Simulation summary

Formula; Space group; System; Functional; Remark; Result
ordered Hf0.5Zr0.5I2Cl; No. 5; (001) plane strained biaxially by -1%; rev-vdW-DF2; doubtful; mean density of states in a window of roughly ±0.2 eV centred on EF 0.516 states/eV per atom
MnYC; No. 131; -; r2SCAN; not the ground state; calculated band gap Eg 0.00 eV
AlMo5; Cmmm; -1.5% biaxial strain in the (010) plane; r2SCAN; -; calculated band gap Eg 0.00 eV
ordered In0.75Ga0.25Te0.5S0.5; No. 22; at 3 GPa; WC; doubtful: the k-mesh, or the interpolation on it, may be too coarse; volume 24.9 Å3/atom
Sn2Ir2Mg; No. 59; -; SevenNet-l3i5 (machine-learned potential); -; bulk modulus B 122 GPa
CuV9; No. 65; -; AM05; -; mean density of states in a window of roughly ±0.2 eV centred on EF 1.483 states/eV per atom
ordered PdGe1.5Si0.5; No. 39; -; PET-OMat-S (machine-learned potential); -; enthalpy of formation -0.21 eV per atom
VNbHf2N4; No. 2; P-1 ordering, 80% unlike pairs; PBEsol; -; enthalpy of formation -1.61 eV per atom
MgMnSi; P4/nmm; -1.2% uniaxial strain along [001]; PBEsol+DMFT; -; calculated band gap Eg 0.00 eV
Cu6NiNb2Ti; No. 99; -; r2SCAN; -; mean density of states in a window of roughly ±0.2 eV centred on EF 0.759 states/eV per atom
Ag3CuSe2; R32; -; HSE03; -; calculated band gap Eg 0.30 eV
CrTaTi2; No. 123; -; PBEsol; -; volume 15.2 Å3/atom